DFT-LDA run on tetragonal Ir1 Ti2 V2 (I4/mmm) finished: volume per atom = 13.8 Å^3/atom